| Compound | Symmetry | System | Theory | Remark | Result |
|---|---|---|---|---|---|
| h-BN | - | Mg–N complex (Mg_B–N_B), at the measured lattice, charge +1, atom: Mg with 4 N at 1.88 to 2.16 Å, part of the defect | r2SCAN ΔSCF | such values missed their lab check, which had only other elements; the frozen core may make Mg's shifts 10 to 20% too large | Mg 2p core-level binding energy shift relative to substitutional Mg on the B site in charge state -1 2.66 eV; initial-state Mg 2p binding-energy shift with respect to the Mg_B defect with charge -1 2.64 eV; final-state contribution to the Mg 2p core-level shift relative to Mg on the B site in charge state -1 0.02 eV |
| C | Fd-3m | As–Mg complex (As_C–Mg_C), charge +1, atom: Mg with 9 C at 1.84 to 2.11 Å and 1 As at 2.21 Å, part of the defect | HSE06 ΔSCF on r2SCAN geometries | such values missed their lab check, which had only other elements; one k-point can split like atoms by about 0.3 eV; the frozen core may make Mg's shifts 10 to 20% too large | Mg 2p core-level binding energy shift relative to substitutional Mg on the C site in charge state -2 6.08 eV |
| periclase (MgO) | - | Sc–H complex (Sc_Mg–H_i), charge 0, atom: Mg with 1 H at 1.82 Å and 6 O at 2.08 to 2.28 Å, 1.8 Å from the defect | HSE06 ΔSCF on r2SCAN geometries | such values missed their lab check, which had only other elements; the frozen core may make Mg's shifts 10 to 20% too large | Mg 2p core-level shift (CLS) referenced to the ideal bulk crystal 0.21 eV |
| monoclinic ZrO2 | P21/c | Hf–Mg complex (Hf_Zr–Mg_Zr), charge -2, atom: Mg with 7 O at 2.02 to 2.52 Å, part of the defect | r2SCAN ΔSCF | such values missed their lab check, which had only other elements; the frozen core may make Mg's shifts 10 to 20% too large | Mg 2p core-level binding energy shift relative to substitutional Mg on the Zr site in charge state -2 0.02 eV; initial-state Mg 2p binding-energy shift with respect to the Mg_Zr defect with charge -2 0.02 eV; final-state contribution to the Mg 2p core-level shift relative to Mg on the Zr site in charge state -2 0.00 eV |
| ordered Hf0.5Zr0.5O2 | Pc | Mg–Ti complex (Mg_Hf–Ti_Hf), polar orthorhombic phase, Hf and Zr in alternate (001) planes, charge 0, atom: Mg with 7 O at 2.00 to 2.56 Å, part of the defect | PBEsol ΔSCF on r2SCAN geometries | such values missed their lab check, which had only other elements; the frozen core may make Mg's shifts 10 to 20% too large | Mg 2p core-level binding energy shift relative to substitutional Mg on the Hf site in charge state -2 0.25 eV |
| cubic Sc2O3 | Ia-3 | Mg–vacancy complex (Mg_Sc–V_O), charge -1, on the Sc site with 6 O at 2.12 Å, atom: Mg with 5 O at 2.08 to 2.13 Å, part of the defect | HSE06 ΔSCF on r2SCAN geometries | such values missed their lab check, which had only other elements; the frozen core may make Mg's shifts 10 to 20% too large | Mg 2p core-level binding energy shift relative to substitutional Mg on the Sc site in charge state -1 -0.36 eV |